Formula & Space group & System & Functional & Remark & Substitution energy [eV] \\
\hline
B2 CoGa & #221 & point defect Al_{Co}, 1 in 16 & r2SCAN meta-GGA & doubtful & 0.34 \\
RhSn2 & #140 & point defect Cd_{Sn}, 1 in 16 & optB88-vdW & doubtful: it includes the strain energy of another functional's geometry & -0.04 \\